SnGe3Se4 in R-3m, No. 166 by HSE (remark: doubtful: it includes the strain energy of another functional's geometry) => E_f -0.2 eV atom⁻¹
niobium lead carbide Nb2PbC in P6_3/mmc, No. 194 by GGA-PBEsol => E_f -0.4 eV atom⁻¹
rutile SnO2 in P42/mnm by MS-B86bl => E_f -1.5 eV atom⁻¹; vs measured: formation enthalpy -580.7 kJ/mol (tetragonal, 298 K)
silver tin indium telluride AgSn2InTe4 in Imma, No. 74, Imma order with 62% unlike pairs by GGA-PBEsol => E_f -0.2 eV atom⁻¹
barium strontium rhodium germanide BaSrRhGe in R3m, No. 160 by LDA (remark: doubtful: it includes the strain energy of another functional's geometry) => E_f -0.5 eV atom⁻¹
TaWIrNi5 in Amm2 by LDA (remark: doubtful: it includes the strain energy of another functional's geometry) => E_f -0.3 eV atom⁻¹
niobium vanadium carbide Nb4VC4 in I4/m, No. 87 by GGA-PBEsol => E_f -0.6 eV atom⁻¹
titanium cobalt germanide TiCoGe in Pnma, No. 62 by N12 (remark: doubtful: it includes the strain energy of another functional's geometry) => E_f -0.8 eV atom⁻¹